DFT results

[r²SCAN+rVV10] Ru(0001) with 1.0 Cl per nm² on its terrace, etch step *Ru + *Cl → RuCl(g) (the Ru is an adatom, and takes Cl from the terrace), 1.01 nm² cell (remark: a structure isn't fully relaxed): Ru-Cl separation at the saddle point (bond formed in the reaction) = 2.80 Å, Ru–Cl separation at the saddle point (shortest of 3 bonds broken in the reaction) = 2.42 Å, Ru–Cl separation at the saddle point (longest of 3 bonds broken in the reaction) = 3.62 Å, ω_imag at the TS, lower bound on its absolute value = 85 1/cm
[r²SCAN+rVV10] (101)-oriented α-cristobalite SiO2 capped with 4.9 Cl atoms per nm² of surface, reaction Ru(tmm)(CO)3 → Ru(tmm)(CO)2* + CO (Ru(tmm)(CO)3 = tricarbonyl(trimethylenemethane)ruthenium), 1.63 nm² cell: dTS(Ru–Cl) of the bond formed in the reaction = 3.05 Å, Ru–C separation at the saddle point for the bond that breaks = 3.05 Å, lower bound on the imaginary frequency along the reaction coordinate at the transition state = 87 1/cm, zero-point correction to the activation energy measured from the separated reactants = -0.05 eV